Calculated properties

DFT-LDA run on Sc5Ga2N7 (space group C2/m, monoclinic) (remark: doubtful: it includes the strain energy of another functional's geometry) finished: ΔHf = -1.70 eV per atom